amorphous In-Zn oxide (In:Zn = 2:1), O atom (bonded to 3 In and 1 Zn; 2.97 Å from the defect) at an O vacancy (charge 0; the missing O was bonded to 3 In and 1 Zn; nearest metals In at 2.0 Å, In at 2.1 Å, In at 2.5 Å, Zn at 2.8 Å and In at 3.0 Å) by r2SCAN (remark: such values missed their lab check; a learned potential made the glass; it may ionize in a larger cell; the sign means little, as η is near 1) => ¹⁷O quadrupolar coupling constant C_Q 2.77 MHz, quadrupolar asymmetry parameter η_Q 0.90
a-InGaZnO (In:Ga:Zn = 1:1:2), O atom (bonded to 2 In and 2 Zn at 1.95 to 2.45 Å), quenched structure 7, no defects by r2SCAN with semicore states (remark: such values missed their lab check; a learned potential made the glass) => ¹⁷O quadrupolar coupling constant C_Q -2.54 MHz
amorphous In-Ga-Zn oxide (In:Ga:Zn = 2:3:1), O atom (bonded to 2 Ga and 2 Zn; 2.81 Å from the defect) at an O vacancy with one H 5.5 Å away (charge +1; as H on metal; the missing O was bonded to 1 In and 2 Ga; the metals nearest to the vacant site are Ga at 1.8 Å, Ga at 2.1 Å, In at 2.3 Å, Ga at 2.8 Å and Ga at 3.3 Å) by LAK on r2SCAN geometries (remark: such values missed their lab check; a learned potential made the glass) => ¹⁷O quadrupolar coupling constant C_Q 2.59 MHz
a-InGaZnO (In:Ga:Zn = 1:3:2), O atom (bonded to 2 Ga and 1 Zn at 1.84 to 1.98 Å), quenched structure 8, no defects by LAK on r2SCAN geometries (remark: such values missed their lab check; a learned potential made the glass) => ¹⁷O quadrupolar coupling constant C_Q 5.18 MHz
a-InGaZnO (In:Ga:Zn = 3:2:1), O atom (bonded to 4 In; 2.55 Å from the defect) at interstitial H (charge -1; as a hydroxyl; nearest metals Ga at 2.5 Å, In at 2.7 Å, In at 2.9 Å, In at 2.9 Å and In at 3.0 Å) by r2SCAN (remark: such values missed their lab check; a learned potential made the glass; it may ionize in a larger cell; metals trap two of the electrons, and in HSE06 such forms are almost never as stable as charge +1; includes a lasting rearrangement of the glass) => ¹⁷O quadrupolar coupling constant C_Q -3.03 MHz, quadrupolar asymmetry parameter η_Q 0.18
a-InGaO (In:Ga = 1:1), O atom (neighbours Ga at 1.97 Å (which has 5 O), In at 2.08 Å (5 O), In at 2.14 Å (5 O), In at 2.33 Å (7 O); 3.69 Å from the defect) at interstitial H (charge -1; as H on metal; nearest metals Ga at 1.8 Å, In at 1.9 Å, In at 3.0 Å, In at 3.6 Å and In at 3.7 Å) by LAK on r2SCAN geometries (remark: such values missed their lab check; a learned potential made the glass; usually not the lowest form at this charge; includes a lasting rearrangement of the glass) => ¹⁷O quadrupolar coupling constant C_Q 2.66 MHz, quadrupolar asymmetry parameter η_Q 0.62
a-GaZnO (Ga:Zn = 5:1), O atom (bonded to 3 Ga; 2.69 Å from the defect) at an O vacancy holding one H (charge -1; as H on metal; the missing O was bonded to 3 Ga; nearest metals Ga at 1.6 Å, Ga at 2.1 Å, Ga at 2.2 Å, Zn at 3.2 Å and Ga at 3.6 Å) by r2SCAN (remark: such values missed their lab check; a learned potential made the glass; metals trap two of the electrons) => ¹⁷O quadrupolar coupling constant C_Q 6.16 MHz, quadrupolar asymmetry parameter η_Q 0.14
a-InGaZnO (In:Ga:Zn = 2:1:2), O atom (bonded to 2 In and 1 Zn; 2.63 Å from the defect) at an O vacancy holding one H (charge +1; as H on metal; the missing O was bonded to 3 In and 1 Zn; nearest metals In at 1.8 Å, Zn at 2.0 Å, In at 2.2 Å, Ga at 3.5 Å and Zn at 3.7 Å) by HSE06 on r2SCAN geometries (remark: such values missed their lab check; a learned potential made the glass; includes a lasting rearrangement of the glass) => ¹⁷O quadrupolar coupling constant C_Q 5.81 MHz
a-GaZnO (Ga:Zn = 1:5), O atom (bonded to 1 Ga and 3 Zn; 2.74 Å from the defect) at an O vacancy holding one H (charge +1; as H on metal; the missing O was bonded to 2 Ga and 1 Zn; nearest metals Ga at 1.7 Å, Zn at 2.0 Å, Ga at 2.9 Å, Zn at 3.1 Å and Ga at 3.4 Å) by LAK on r2SCAN geometries (remark: such values missed their lab check; a learned potential made the glass) => ¹⁷O quadrupolar coupling constant C_Q 2.37 MHz
a-InGaO (In:Ga = 1:2), O atom (bonded to 1 In and 2 Ga at 1.86 to 2.32 Å), quenched structure 7, no defects by LAK on r2SCAN geometries (remark: such values missed their lab check; a learned potential made the glass; the sign means little, as η is near 1) => ¹⁷O quadrupolar coupling constant C_Q -3.82 MHz
a-InGaZnO (In:Ga:Zn = 1:3:6), O atom (bonded to 1 Ga and 3 Zn; 3.81 Å from the defect) at an O vacancy with one H 3.6 Å away (charge -1; as H on metal; the missing O was bonded to 4 Zn; the metals nearest to the vacant site are Zn at 1.6 Å, In at 1.6 Å, Zn at 1.9 Å, Zn at 3.3 Å and Zn at 3.5 Å) by LAK on r2SCAN geometries (remark: such values missed their lab check; a learned potential made the glass; metals trap two of the electrons, and in HSE06 such forms are almost never as stable as charge +1) => ¹⁷O quadrupolar coupling constant C_Q 3.00 MHz
a-InGaO (In:Ga = 2:1), O atom (bonded to 3 In; 3.87 Å from the defect) at an O vacancy (charge +2; the missing O was bonded to 2 In and 1 Ga; nearest metals Ga at 2.6 Å, In at 2.6 Å, In at 2.8 Å, In at 3.2 Å and In at 3.4 Å) by LAK on r2SCAN geometries (remark: such values missed their lab check; a learned potential made the glass; includes a lasting rearrangement of the glass) => ¹⁷O quadrupolar coupling constant C_Q 5.76 MHz
a-InGaZnO (In:Ga:Zn = 3:1:2), O atom (bonded to 2 In and 2 Zn; 3.67 Å from the defect) at interstitial H (charge -1; as a hydroxyl; nearest metals Zn at 2.6 Å, In at 2.8 Å, Ga at 2.8 Å, In at 2.8 Å and Zn at 2.9 Å) by HSE06 on r2SCAN geometries (remark: such values missed their lab check; a learned potential made the glass; it may ionize in a larger cell; metals trap two of the electrons, and in HSE06 such forms are almost never as stable as charge +1) => ¹⁷O quadrupolar coupling constant C_Q -1.58 MHz
a-InZnO (In:Zn = 1:2), O atom (bonded to 2 In and 2 Zn; 3.01 Å from the defect) at an O vacancy holding two H (charge 0; as two H on metals; the missing O was bonded to 2 In and 2 Zn; nearest metals In at 2.1 Å, Zn at 2.2 Å, Zn at 2.4 Å, In at 2.8 Å and Zn at 3.0 Å) by LAK on r2SCAN geometries (remark: such values missed their lab check; a learned potential made the glass; includes a lasting rearrangement of the glass) => ¹⁷O quadrupolar coupling constant C_Q 1.15 MHz
a-GaZnO (Ga:Zn = 1:1), O atom (bonded to 2 Ga and 1 Zn; 2.97 Å from the defect) at interstitial H (charge -1; as a hydroxyl; nearest metals Zn at 2.5 Å, Ga at 2.5 Å, Zn at 2.5 Å, Ga at 2.6 Å and Ga at 3.0 Å) by HSE06 on r2SCAN geometries (remark: such values missed their lab check; a learned potential made the glass; metals trap two of the electrons; includes a lasting rearrangement of the glass) => ¹⁷O quadrupolar coupling constant C_Q 5.32 MHz
a-InZnO (In:Zn = 1:3), O atom (bonded to 1 In and 2 Zn; 3.19 Å from the defect) at an O vacancy (charge 0; the missing O was bonded to 1 In and 3 Zn; nearest metals Zn at 1.8 Å, Zn at 1.9 Å, In at 2.2 Å, Zn at 2.8 Å and Zn at 3.4 Å) by r2SCAN (remark: such values missed their lab check; a learned potential made the glass) => ¹⁷O quadrupolar coupling constant C_Q 4.11 MHz, quadrupolar asymmetry parameter η_Q 0.80